Compound & Case & Functional & Remark & Adiabatic ionization energy [eV] \\
\hline
gaseous PtMe(PMe3) & name: methyl(trimethylphosphine)platinum & ωB97M-V//ωB97X-D3(BJ) & not checked against measurements & 6.09 \\
gaseous SeCl(OtBu) & name: (tert-butoxo)chloroselenium & ωB97M-V//ωB97X-D3(BJ) & not checked against measurements; the ion is at best metastable & 8.38 \\
gaseous W(CO)4(py) & name: tetracarbonyl(pyridine)tungsten & ωB97M-V//ωB97X-D3(BJ) & not checked against measurements; far from the other functionals & 6.74 \\
gaseous Cr(CO)4(N2) & name: tetracarbonyl(dinitrogen)chromium & r²SCAN-D4//ωB97X-D3(BJ) & not checked against measurements; the double hybrid and the other functionals disagree; a ground state's spin is unsure & 8.21 \\